DFT results

| Crystal | Case | Theory | Remark | Result |
|---|---|---|---|---|
| otherwise H-passivated Si(110) surface | reaction GeH3Cl(g) → GeH3* + Cl* (dissociative adsorption) at two bonded surface atoms (bare Si and bare Si), 1.25 nm² simulation cell | HSE06-D3(BJ)//r2SCAN+rVV10 | not checked against measurements | ΔE_ads before reaction (negative if bound) -0.65 eV; E(product) − E(separated reactants) -2.92 eV |
| (0001)-oriented α-quartz (SiO₂) with 9.7 × 10¹⁴ geminal surface hydroxyls per cm² | etch step (*O)2SiCl2 + HF(g) → (*O)SiCl2F + *OH (HF breaking the Si-O back bond), lateral cell size: 1.44 nm² | HSE06-D3(BJ)//r2SCAN+rVV10 | not checked against measurements | energy of adsorption before reaction (negative = favourable) -0.44 eV; energy change on forming the product from the separated reactants 0.15 eV; reaction energy at the most favourable site found (product relative to separated reactants) -0.36 eV |
| Si₀.₅Ge₀.₅(100)-2×1 capped with one F per dimer atom | etch step (*Si)GeF3 + HF(g) → *SiH + GeF4(g) (HF breaking the last Ge-Si back bond; once the site has reacted with 2 F2), Ge site, starting bonds (Å): F 1.70, F 1.74, F 1.75, Si 2.38, cell 1.22 nm² | ωB97M-V//r2SCAN+rVV10 with a CCSD(T) cluster correction | not checked against measurements; one random arrangement of the alloy | adsorption energy of the reactant in the initial state, negative when bound -0.30 eV; reaction energy from the separated reactants to the separated products -0.03 eV; reaction energy before product desorption, relative to the separated reactants -0.52 eV; desorption energy of the product molecule 0.49 eV |